| Formula | Symmetry | Theory | a-axis length [Å] | Cell length c [Å] |
|---|---|---|---|---|
| MgHgTe2 | R3m | r2SCAN | 4.624 | 22.43 |